C18H16N4O2 (P-1), at 4 GPa by r2SCAN+D3(BJ) (remark: doubtful) -> orientationally averaged effective hole mass (harmonic average) 3.071 mₑ
PtCu₅ intermetallic (P2/m) by PBEsol -> mean distance d_avg of the 12 nearest atoms from the Pt site 2.599 Å
SrRhO6Br (P312) by r²SCAN -> volume 13.4 A^3/atom
HgGeTe (C2/m), at 0.5 GPa by PBEsol -> a 19.22 Å, b 4.018 Å, lattice constant c 4.375 Å, calculated density 7.879 g/cc, mean nearest-neighbour distance 2.829 Å, shortest bond length from Hg to its first coordination sphere 2.903 Å
CmSe₂ (Fm3̄m) by PBEsol+U -> theoretical band gap Eg 0.00 eV
CdInSbS (R3m) by MACE-MPA-0 (machine-learned potential) -> frequency of the lowest Γ-point optical mode (negative values denote imaginary frequencies) 37.31 1/cm
HgGa₂Te₂Se₂ (P1) by LDA -> theoretical minimum vertical band gap 0.645 eV
C₉H₈BrNS (P1̄) by TASK -> orientationally averaged effective hole mass (harmonic average) 2.768 mₑ